* ε-Al8Fe5: r²SCAN volume per atom 13 A^3/atom
* Sr3TiVO7 in I4mm: r2SCAN+U volume per atom 13 A^3/atom